{"compound": "near-interfacial O_i defect in the a-HfO₂/single-layer WSe₂ heterostructure", "system": "6.8 Å into the amorphous HfO2 from interface 2, bonded to 2 Hf + 1 O at charge 0, bonded to 3 Hf at charge -2", "method": "TASK", "remark": "one site in one model; one charge is only metastable; its depth differs with its charge; the same calculation in HSE06 missed its lab check", "(0/-2) charge transition level above the VBM of monolayer WSe₂ [eV]": -0.64}
{"compound": "monoclinic HfO₂", "system": "W(Hf)-Hᵢ, net spin 2 μB at charge -1 and 1 μB at charge -2, in a metastable form at charge -2", "method": "r2SCAN meta-GGA", "remark": "one charge would lose its carrier to a band; the host also self-traps holes; such values missed their lab check", "PL FWHM (0 K, hole capture, initial charge -2) [eV]": 0.50}
{"compound": "amorphous SiCN:H dielectric whose H atomic fraction is 21% (represented by Si₄₆N₃₂C₂₆H₂₈)", "system": "reaction Si-H + HCl → Si-Cl + H2 of one molecule with one Si-H bond, mean over 3 typical bonds", "method": "PBE0-D3(BJ) on r2SCAN+rVV10 geometries", "remark": "the same calculation in r2SCAN+rVV10 missed its lab check on reaction energies; the glass is a bond-switching model; this glass's gap and easiest reactions may be those of defects; many such bonds gave no path", "ΔE_rxn (vs. free molecule + empty glass, by-product removed to the gas phase, negative = favourable) [eV]": -0.91}
{"compound": "fully OH-capped 4H-SiC(0001) surface, one OH per topmost Si", "system": "ordered monolayer of the aminosilane C6H17NSi (O-H* + R-SiMe2(NMe2) → O-SiMe2R* + HNMe2, R = ethyl), 2.04 molecules per nm², 1 per cell", "method": "optB88-vdW on rev-vdW-DF2 geometries", "remark": "this kind of calculation missed its lab check; on the hexagonally stacked one of this polytype's two terraces; such changes were mostly too negative; the uncoated slab has two close forms, which differ in work function", "ΔΦ (vacuum level shift, no band bending) [eV]": 0.03}